DFT results

With r2SCAN+rVV10, we obtain for Ba3Pd2P3 in Cmcm, orthorhombic a reflectivity (450 nm) of 33 %, a reflectivity (550 nm) of 33 %, a reflectivity (633 nm) of 32 % and a reflectivity (650 nm) of 33 %.
With r2SCAN, we obtain for CaAg4In8 in I4/mmm a reflectivity (450 nm) of 78 %, a reflectivity (550 nm) of 75 %, a reflectivity (633 nm) of 78 % and a reflectivity (650 nm) of 78 %.
Calculations on Ca2PdAuAs2 in P-6m2, hexagonal with r2SCAN yield a reflectivity (450 nm) of 39 %, a reflectivity (550 nm) of 41 %, a reflectivity (633 nm) of 37 % and a reflectivity (650 nm) of 36 %.
Calculations on Sr5Al2Sn5 in C2/m, monoclinic with r2SCAN yield a reflectivity (450 nm) of 48 %, a reflectivity (550 nm) of 50 %, a reflectivity (633 nm) of 51 % and a reflectivity (650 nm) of 52 %.
Calculations on Zr4IrCu3 in R-3m with r2SCAN yield a reflectivity (450 nm) of 42 %, a reflectivity (550 nm) of 50 %, a reflectivity (633 nm) of 60 % and a reflectivity (650 nm) of 61 %.
Calculations on SrRuCuGe2 in I-4m2 with r2SCAN yield a reflectivity (450 nm) of 41 %, a reflectivity (550 nm) of 46 %, a reflectivity (633 nm) of 48 % and a reflectivity (650 nm) of 48 %.
With r2SCAN, we obtain for Ca2LaYS4 in P2/m, monoclinic a reflectivity (450 nm) of 7 %, a reflectivity (550 nm) of 10 %, a reflectivity (633 nm) of 18 % and a reflectivity (650 nm) of 22 %.
With r2SCAN, we obtain for La2Pt3AgAl4 in P-4m2, tetragonal a reflectivity (450 nm) of 53 %, a reflectivity (550 nm) of 56 %, a reflectivity (633 nm) of 62 % and a reflectivity (650 nm) of 63 %.
Calculations on CoInGa2 in Cmcm, orthorhombic with r2SCAN yield a reflectivity (450 nm) of 57 %, a reflectivity (550 nm) of 56 %, a reflectivity (633 nm) of 55 % and a reflectivity (650 nm) of 55 %.
Calculations on Ti5Mn4Ru in P4/mmm, tetragonal with r2SCAN yield a reflectivity (450 nm) of 48 %, a reflectivity (550 nm) of 48 %, a reflectivity (633 nm) of 48 % and a reflectivity (650 nm) of 48 %.
With r2SCAN, we obtain for Zn12Bi in I4/mmm a reflectivity (450 nm) of 85 %, a reflectivity (550 nm) of 85 %, a reflectivity (633 nm) of 84 % and a reflectivity (650 nm) of 84 %.
Calculations on VRh5Zn4 in P4/mmm with r2SCAN yield a reflectivity (450 nm) of 53 %, a reflectivity (550 nm) of 53 %, a reflectivity (633 nm) of 56 % and a reflectivity (650 nm) of 56 %.
With r2SCAN, we obtain for Sr2Ag4Zn3Al in P-4m2 a reflectivity (450 nm) of 74 %, a reflectivity (550 nm) of 80 %, a reflectivity (633 nm) of 80 % and a reflectivity (650 nm) of 80 %.
With r2SCAN, we obtain for ZrNbC2 in P4/mmm, tetragonal a reflectivity (450 nm) of 40 %, a reflectivity (550 nm) of 34 %, a reflectivity (633 nm) of 31 % and a reflectivity (650 nm) of 30 %.
Calculations on HfPd2Pt in Cmcm with r2SCAN yield a reflectivity (450 nm) of 60 %, a reflectivity (550 nm) of 55 %, a reflectivity (633 nm) of 52 % and a reflectivity (650 nm) of 52 %.
With r2SCAN, we obtain for TaPd5As in P4/mmm, tetragonal a reflectivity (450 nm) of 55 %, a reflectivity (550 nm) of 55 %, a reflectivity (633 nm) of 60 % and a reflectivity (650 nm) of 60 %.